DFT results

DD-r²SCANH run on C22H24Se4 (P-1, #2), in the C22H24S4 lattice finished: calculated band-gap energy = 3.14 eV
DFT-r2SCAN run on AlCaPt2Sn (P4/nmm, #129), -1% uniaxial strain parallel to [110] finished: calculated band-gap energy = 0.00 eV
DFT-HSE06 run on CdPb4S2Te3 (Cm, #8), at a pressure of 4 GPa finished: calculated band-gap energy = 0.75 eV
B3PW91 run on AlAs4GaIn2 (P3m1, #156), in the In2GaAlP4 lattice finished: calculated band-gap energy = 1.42 eV
rMS-RPBEl run on In4LiY5 (P4/mmm, #123) finished: calculated band-gap energy = 0.00 eV
SCAN+rVV10 run on MoNbW (Cmme, #67), at a pressure of 16 GPa finished: calculated band-gap energy = 0.00 eV
DFT-HSE06 run on SrCa2MoN4 (Pmn21) finished: calculated band-gap energy = 3.71 eV
HISS run on VMnCo6 (P-6m2) finished: calculated band-gap energy = 0.00 eV
DFT-PBEsol run on MgCo6GaC2 (Fm-3m), -3% uniaxial strain along [111] finished: calculated band-gap energy = 0.00 eV
DFT-HSE06 run on As3Ga2In3P2 (Imm2, #44), -1.2% (010) biaxial strain finished: calculated band-gap energy = 1.03 eV
HSE06+D3 run on HP1-silicon disulfide (P2_1/c, #14), [010]–[100] shear strain: +1.2% finished: calculated band-gap energy = 4.32 eV
rVV10 run on C4H10N12O8 (C2/c, #15) finished: calculated band-gap energy = 2.91 eV
HSEsol run on Cd3MgSeTe3 (Amm2, #38) finished: calculated band-gap energy = 1.41 eV
PBEsol+D3 run on Br3I3K2S (Fmm2, #42) finished: calculated band-gap energy = 0.70 eV
rSCAN run on Ga2Rh (Fm-3m, #225), in the RhSn2 lattice finished: calculated band-gap energy = 0.00 eV
DFT-PBEsol run on C4Hf3O2S2Zr5 (Pm, #6) finished: calculated band-gap energy = 0.00 eV